First-principles data

At the level of a collision-limit estimate on ωB97M-V//PBE0-D3(BJ) with Lindemann falloff, the gas-phase reaction Zn(C2H5)2 → Zn(C2H5) + C2H5 (remark: not checked against measurements) shows a log10 of the upper limit to the rate constant in s⁻¹ at 300 °C in 100 Pa of N2 of -5.6.
At the level of a collision-limit estimate on CCSD(T)//PBE0-D3(BJ) with Lindemann falloff, the gas-phase reaction cyclo[CH2CH2CHCHCHCHCHCH] → cyclo[CH2CHCHCHCHCHCHCH] + H (remark: not checked against measurements) shows a log10 of the upper limit to the rate constant in s⁻¹ at 300 °C in 100 Pa of N2 of -5.9.
At the level of a collision-limit estimate on PBE0-D3(BJ) with Lindemann falloff, the gas-phase reaction CH2CNCCH → CH2CN + CHC (remark: not checked against measurements) shows a log10 of the upper limit to the rate constant in s⁻¹ at 300 °C in 100 Pa of N2 of -16.2.
At the level of a collision-limit estimate on r2SCAN-D4//PBE0-D3(BJ) with Lindemann falloff, the gas-phase reaction CH3C(CH2)CH3 → CH3C(CH2)CH2 + H (remark: not checked against measurements) shows a log10 of the upper limit to the rate constant in s⁻¹ at 300 °C in 100 Pa of N2 of -14.4.